{"compound": "Pb2ZrTiO6", "space_group": "R3m, #160", "system": "Nb_Pb center, Wyckoff 3a site, 9-fold coordinated by O, mean neighbour distance 2.77 Å", "method": "r2SCAN meta-GGA", "remark": "a lower state may be missing; the spin is unsure", "on-site magnetic moment of Nb in the 0 charge state, integrated over the PAW sphere [μ_B]": 0.69}